First-principles data

- a regular As-As bond with added F near the interface of Al2O3 on As-terminated GaAs(001), 1.0 Å into the GaAs from interface 1, the upper As-terminated (001) face of GaAs against Al2O3: DFT-HSE06 (remark: one site in one model; shallow levels aren't counted; the passivant doesn't stay bonded at the defect; the defect moves or rebonds away from this site; includes a wider rearrangement of the stack) stable charge across the gap of GaAs -1 e